DFT results

According to HSE, Ti on Zr's site in monoclinic ZrO2 in P21/c (charge -1, spin 1/2, about C1 symmetry, nucleus: Zr with 7 O at 2.06 to 2.29 Å, 3.43 Å from the atom with the most spin) (remark: not checked against measurements) has a quadrupolar coupling constant of ⁹¹Zr of -20.5 MHz and a η$_{EFG}$ of 0.34.